Computed values

r2SCAN+rVV10 predicts that the added Y atom (originally bonded to 6 F) carrying 1 acac (the surface has 1 F fewer) on YF3(010) with a single YF3 unit added (1.66 nm² cell) has a Bader charge of the Y atom of 2.36 e, a total Bader charge of the ligands of -0.74 e, an outward displacement of the Y atom of -0.02 Å, a length of the Y atom's shortest bond to the surface of 2.12 Å and a number of the Y atom's remaining bonds to the surface of 5.
HSE06 ΔSCF on r2SCAN geometries gives a Zn atom (neighbours O at 1.92, 1.99 and 2.00 Å; H at 1.58 Å; nearest metal In at 3.02 Å; 1.58 Å from the defect) at an O vacancy with one H 3.7 Å away (charge -1; as H on metal; the missing O was bonded to 1 In, 1 Ga and 2 Zn; the metals nearest to the vacant site are Zn at 1.6 Å, In at 2.0 Å, In at 2.2 Å, Zn at 2.3 Å and Ga at 3.0 Å) in amorphous 4:2:3 indium-gallium-zinc oxide (remark: not checked against measurements; a learned potential made the glass; it may ionize in a larger cell; metals trap two of the electrons, and in HSE06 such forms are almost never as stable as charge +1; without the cell's charged background, about 0.2 eV higher per unit of positive charge) a core-level Zn 2p binding-energy shift (relative to its element's mean in the defect-free film) of -0.12 eV.
r2SCAN with a full core hole gives an O atom (neighbours Ga at 1.83 Å (which has 4 O), Zn at 1.97 Å (4 O), In at 2.20 Å (6 O)) in amorphous 1:3:2 indium-gallium-zinc oxide (defect-free, quenched sample 8, 1 eV broadening, energy scale calibrated to ZnO's measured peak) (remark: such values missed their lab check; a learned potential made the glass) an onset of the O K-edge absorption (where the cross-section reaches 0.25 Mb) of 531.46 eV, a centroid of the O K-edge absorption (over 528 to 548 eV) of 538.51 eV, a peak energy of the O K-edge absorption (1st of 3 peaks) of 533.1 eV, a peak energy of the O K-edge absorption (2nd of 3 peaks) of 536.1 eV and a peak energy of the O K-edge absorption (3rd of 3 peaks) of 543.0 eV.
r2SCAN on HSE06 geometries gives the Sn-N pair (Sn_Hf–N_i) in m-hafnium oxide (charge 0, spin 1/2, about C1 symmetry, nucleus: Hf with 6 O at 2.03 to 2.23 Å and 1 N at 2.41 Å, 2.41 Å from the atom with the most spin) a net spin on the atom (in its Voronoi cell) of 0.026 electrons.
DFT (r2SCAN) gives an O atom (bonded to 1 In and 2 Ga; 2.71 Å from the defect) at an O vacancy holding one H (charge +1; as H on metal; the missing O was bonded to 2 In and 1 Ga; nearest metals Ga at 1.9 Å, In at 1.9 Å, In at 2.5 Å, Ga at 2.9 Å and Zn at 3.0 Å) in amorphous In-Ga-Zn oxide (In:Ga:Zn = 2:3:1) (remark: not checked against measurements; a learned potential made the glass; without the cell's charged background, about 0.2 eV higher per unit of positive charge; with the core hole its sign may differ) an initial-state O 1s binding-energy shift (relative to its element's mean in the defect-free film) of 0.79 eV and an initial-state O 1s binding-energy shift (relative to the same atom without the defect) of 0.29 eV.
PBEsol ΔSCF on r2SCAN geometries gives a Ti atom (bonded to 5 N at 2.03 to 2.14 Å and 1 O at 2.21 Å; bonded to the added O; 4.2 Å into the electrode from the electrode's outer plane) at O on N's site (4.2 Å into the electrode from the electrode's outer plane) in a stack of TiN(001)/a-Al2O3/TiN(001) stack (remark: atoms' shifts narrowly missed their lab check; one small model of the interface; the stack has a lower, rebuilt form) a core-level Ti 2p3/2 binding energy (from the Fermi level, calibrated to one measured line) of 455.53 eV, a core-level Ti 2p binding-energy shift (relative to the mean line inside the electrode without the defect) of -0.07 eV, an initial-state part of the Ti 2p shift (relative to the mean line inside the electrode without the defect) of 0.02 eV and a final-state (screening) part of the Ti 2p shift (relative to the mean line inside the electrode without the defect) of -0.09 eV.
PBEsol on HSE06 geometries predicts that the Al-B pair (AlSi–BC) in 3C-silicon carbide (3C polytype, charge -1, spin 1/2, about C3v symmetry, nucleus: Al with 3 C at 1.96 Å and 1 B at 2.13 Å, part of the defect, 2.13 Å from the atom with the most spin) (remark: the isotropic part lacks core polarization) has an isotropic ²⁷Al hyperfine coupling a of 63.3 MHz and an axial ²⁷Al hyperfine coupling b (A∥ = a + 2b) of 25.2 MHz.
r2SCAN+rVV10 on rescaled r2SCAN geometries predicts that F trapped at a vacancy in Au in Fm-3m (F next to 12 Au, including the vacancy's formation, F taken from HF with release of H2) (remark: not checked against measurements; it has a very soft mode at the vacancy, so its vibrations are rough) has a solution energy (with zero-point energy from r2SCAN) of 1.59 eV.
rev-vdW-DF2 predicts that the reaction Mo(acac)3* → Mo(acac)2* + acac* on Mo(110) predosed with 4.6 CH3 per nm² (1.75 nm² cell, acac: acetylacetonate) (remark: this method missed its lab check on clean surfaces' barriers; it binds differently on the clean surface) has an energy of the transition state less that on the clean surface, both relative to the gas of 3.92 eV.
DFT (PBEsol) predicts that Sr+Si co-substituted GaN in the zinc blende structure (cation site fractions: Sr 4.17%, Si 4.17%) (stress-free, one quasi-random Ga44Sr2Si2N48 cell) (remark: not checked against measurements) has a lattice constant a of 4.525 Å.
r2SCAN on HSE06 geometries predicts that the F-Y pair (FO–YZr) in HZO in Pc (polar orthorhombic phase, Hf and Zr in alternate (001) planes, charge -1, spin 1/2, on the O site with 1 Hf and 2 Zr at a mean 2.11 Å, about C1 symmetry, nucleus: Zr with 6 O at 2.11 to 2.40 Å and 1 F at 2.19 Å, with the most spin) (remark: hardly checked against measurements for such a metal; this charge is never the stable one; much of the isotropic part may be the PAW potential's error; the isotropic part is numerically unsure by about 3 MHz; the orbital term is left out, and may be large; the isotropic part lacks core polarization; in a test radical the isotropic part was over 25% off the all-electron value) has an isotropic ⁹¹Zr hyperfine coupling a of 74.6 MHz.
r2SCAN-D4//ωB97X-D3(BJ) gives the protolytic elimination of HCl from Sn(NH2)Cl + NH3 to form Sn(NH2)2 in the gas phase a reaction enthalpy at 298 K of 103.5 kJ/mol.
hybrid DFT (HSE06) predicts that Ga_Hf near the a-HfO2/a-InGaZnO4 interface (2.0 Å into the amorphous HfO2 from interface 2, at a site bonded to 6 O, Fermi level at the VBM of amorphous InGaZnO4, against α-Ga and hcp Hf) (remark: one site in one model; a hybrid's energy for a metal is a doubtful reference; not checked against measurements) has a formation energy (charge 0) of 7.35 eV and a formation energy (charge -1) of 8.35 eV.
r2SCAN on r2SCAN+rVV10 geometries gives the reaction Se-Se + HF → Se-F + H-Se of one molecule with one Se-Se bond in amorphous As2Se3 network (at one 2.33 Å bond picked as typical, with the attacked Se bonded to 1 Se and 1 As, and the leaving Se to 1 Se and 1 As at an angle of 103° to the bond) (remark: not checked against measurements; a learned potential made the glass) an energy of the molecule beside the bond before it reacts (relative to the free gas and the empty glass) of -0.37 eV.
r2SCAN+rVV10 gives the band of the antisymmetric N-C stretch of CH3 bonded to N (mixed with the rock of CH3 bonded to N; 3 modes per cell) at the reacting site after the step C-H* + Hf(NMe2)4 → C-Hf(NMe2)3* + HNMe2 on diamond(111), with one H on each top C atom (0.9 nm² cell) (remark: not checked against measurements; the product may have lower forms) an infrared intensity (per cell, field normal to the surface) of 0.7 km/mol.
r2SCAN+rVV10 predicts that the reaction O(surface) + 2 HF(g) → 2 F(surface) + H2O(g) on surface obtained from clean α-Al2O3(1-102) by exchanging 4.1 O/nm² for 2 F apiece (1.22 nm² cell) (remark: not checked against measurements; a rebuilt layer, which a real surface needn't reach) has a mean reaction energy (from zero up to this coverage) of -2.31 eV and a mean reaction energy (from 1.6 per nm² up to this coverage) of -2.37 eV.
B3LYP-D4/C-PCM gives the aqueous cleavage of the Si-P bond of SiH2(OH)-PH2 (a cluster model of phosphorus-doped silicon) by OH⁻ with N(CH3)4⁺ (3 further explicit waters, etchant at 1 mol/L, its parts already together, associative path) (remark: this method missed its lab check) a Gibbs energy rise at 25 °C (between the two points that set ωB97M-V's barrier) of 65.9 kJ/mol.
r2SCAN + one-dimensional multiphonon theory with HSE06 coupling gives In on Ga's site next to a vacancy of Ga in wurtzite GaN in P63mc (net spin 2 μB at charge -1 and 1 μB at charge -2, in a metastable form at charge -2) (remark: the carrier moves to other atoms on the way, and a lower barrier may exist; other routes probably dominate; such values missed their lab check badly, and real capture can be far faster) a direct multiphonon capture cross-section at 300 K (electron capture at charge -1) of 3.9e-22 cm².
r2SCAN+rVV10 predicts that a tetragonal P4mm PbZr0.5Ti0.5O3(001) slab between two Co-terminated CoAl(001) contacts held at the same potential (16 cation planes thick, ending in (Zr,Ti)O2 below and PbO above, ordered alloy, CsCl-type CoAl strained to fit the film, abrupt single-domain model, polarized away from the top interface, planes counted from the interface that the polarization points away from) (remark: not checked against measurements) has a mean cation Bader charge in cation plane 7 of 1.40 e, a mean cation Bader charge in cation plane 8 of 2.46 e, a mean cation Bader charge in cation plane 9 of 1.40 e, a mean cation Bader charge in cation plane 10 of 2.46 e, a mean cation Bader charge in cation plane 11 of 1.40 e and a mean cation Bader charge in cation plane 12 of 2.46 e.
transition-state theory with Eckart tunneling on PBE0-D3(BJ)//ωB97X-D3(BJ) gives the homogeneous gas reaction in which RhH(PF3)3 oxidatively adds HCl to afford RhH2Cl(PF3)3 (remark: the same calculation in ωB97M-V missed its lab check on rates; may be far slower at low pressure) a log10 of the rate constant in cm³ molecule⁻¹ s⁻¹ (100 °C, high-pressure limit) of -15.4, a log10 of the rate constant in cm³ molecule⁻¹ s⁻¹ (200 °C, high-pressure limit) of -15.0, a log10 of the rate constant in cm³ molecule⁻¹ s⁻¹ (300 °C, high-pressure limit) of -14.7 and a log10 of the rate constant in cm³ molecule⁻¹ s⁻¹ (400 °C, high-pressure limit) of -14.5.
DFT (r2SCAN) predicts that an In atom (bonded to 6 O; 3.13 Å from the defect) at interstitial H (charge -1; as a hydroxyl; nearest metals In at 2.5 Å, Ga at 2.7 Å, In at 2.8 Å, In at 2.8 Å and Ga at 2.9 Å) in amorphous In-Ga oxide (In:Ga = 2:1) (remark: such values missed their lab check, which had only other elements; a learned potential made the glass; it may ionize in a larger cell; metals trap two of the electrons, and in HSE06 such forms are almost never as stable as charge +1; includes a lasting rearrangement of the glass) has a quadrupole coupling C_Q of ¹¹⁵In of -171 MHz and a field-gradient asymmetry η of 0.70.
CCSD(T) with measured sublimation enthalpies and rev-vdW-DF2's formation energy of the solid predicts that the reaction MoI4(g) + 6 Si2Cl6(g) → MoSi2(s) + 6 SiCl4(g) + 4 SiCl3I(g) has a reaction enthalpy at 298 K of -4.93 eV.
DD-r2SCAN predicts that the Al-vacancy pair (AlSi–VO) in hafnon (hafnium silicate) (in its lowest form at each charge) (remark: not checked against measurements) has a relaxation volume (charge +1, Fermi level at the valence band top) of 3.2 Å³, a relaxation volume (charge +1, Fermi level at the conduction band bottom) of 7.1 Å³, a slope of the formation energy with tensile biaxial strain in the (001) plane (charge +1, Fermi level at the valence band top) of -52 meV/%, a slope of the formation energy with tensile strain under uniaxial stress along [100] (charge +1, Fermi level at the valence band top, minimum over orientations) of -98 meV/% and a slope of the formation energy with tensile strain under uniaxial stress along [100] (charge +1, Fermi level at the valence band top, maximum over orientations) of 49 meV/%.
r2SCAN+rVV10//rev-vdW-DF2 gives the reaction Ni(Me-amd)2* → Ni(Me-amd)* + Me-amd* on Al/Ni-terminated NiAl(110) precovered with 7.3 CH3 per nm² (1.64 nm² cell, Me-amd: N,N'-dimethylacetamidinate) (remark: the same calculation in rev-vdW-DF2 missed its lab check on clean surfaces' barriers; any barrier to entering the layer is left out) an energy of the transition state relative to the gas-phase reactant of -1.17 eV.
r2SCAN with HSE06 band edges predicts that Cu at an interstitial site (Cu_i) in argutite (germanium dioxide) (in the growth that favours it most, with chemical potentials relative to the elements of 0 eV for Cu) (remark: a lower state may be missing; an unsure finite-size correction; not checked against measurements) has a formation energy with Fermi level at valence band top (charge +3) of -1.21 eV.
HSE06-D3(BJ)//r2SCAN+rVV10 gives the reaction Zr* + F* + H2(g) → ZrH* + HF(g) at a top Zr atom (originally bonded to 6 F) on β-ZrF4(-111) slab (1.80 nm² cell) (remark: not checked against measurements) a reaction energy of the ligand's uptake of 2.12 eV.
DFT (r2SCAN) predicts that decohesion between adjacent (101) planes in niobium trialuminide in I4/mmm (D022 structure, cut between atomic planes 0.87 Å apart, with Al outermost on both sides) (remark: r2SCAN probably overstates the clean faces' magnetism) has a traction (at a rigid opening of 0.15 Å) of 13.2 GPa, a traction (at a rigid opening of 0.3 Å) of 21.5 GPa, a traction (at a rigid opening of 0.45 Å) of 26.3 GPa, a traction (at a rigid opening of 0.6 Å) of 28.5 GPa, a traction (at a rigid opening of 0.67 Å) of 28.7 GPa and a traction (at a rigid opening of 0.8 Å) of 28.1 GPa.
optB88-vdW//rev-vdW-DF2 predicts that cyclo[CCHCH2CHCCHCH2CH]* + * → cyclo[CCCH2CHCCHCH2CH]* + H* over Pt(111) (remark: the same calculation in rev-vdW-DF2 missed its lab check) has an activation barrier from the adsorbed reactant of 1.13 eV.
HSE06 on r2SCAN geometries predicts that an O atom (bonded to 3 In and 1 Zn; 3.64 Å from the defect) at an O vacancy with one H 3.7 Å away (charge -1; as H on metal; the missing O was bonded to 3 In; the metals nearest to the vacant site are In at 1.9 Å, In at 2.0 Å, In at 2.4 Å, In at 2.7 Å and Zn at 4.0 Å) in amorphous In-Zn-O with In:Zn = 5:1 (remark: such values missed their lab check; a learned potential made the glass; the structure isn't a minimum in HSE06; it may ionize in a larger cell; metals trap two of the electrons, and in HSE06 such forms are almost never as stable as charge +1) has a quadrupole coupling C_Q of ¹⁷O of -2.98 MHz.
r2SCAN+rVV10//rev-vdW-DF2 predicts that the reaction RuCp2* → Ru(cyclo[CCHCHCHCH])(Cp)* + H* on Al-terminated RuAl(100) precovered with 3.1 CH3CH(CH2)CH3 per nm² (1.61 nm² cell) (remark: the same calculation in rev-vdW-DF2 missed its lab check on clean surfaces' barriers; the saddle has no imaginary mode on a rigid slab) has an activation barrier from the adsorbed reactant of 1.35 eV, an energy of the transition state relative to the gas-phase reactant of 0.64 eV and an energy of the transition state less that on the clean surface, both relative to the gas of 0.20 eV.
RPBE on rescaled r2SCAN geometries predicts that the W_Al + O_i defect complex in copper dialuminide in I4/mcm (θ phase structure, 96-site supercell) (remark: not checked against measurements; the interaction reaches far, so further shells and periodic images may matter) has a binding energy (of the most stable configuration found, positive if they attract) of 0.186 eV.
r2SCAN on r2SCAN+rVV10 geometries gives a surface Al atom (bonded to 3 N, and to C of the adsorbate; 1.8 Å below the adsorbate-free surface's top heavy atom) beside reacted GaMe3 (split into C2H6Ga (on Al and F) and CH3 (on Al)) on AlN(0001), with three F for every four top Al atoms (coverage 1.00 per nm²) (remark: the slab has an unscreened polarization field; other products may be lower) a Bader charge of Al (ground state) of 2.40 e and a Bader charge of Al (with the core hole, counting its charge) of 2.59 e.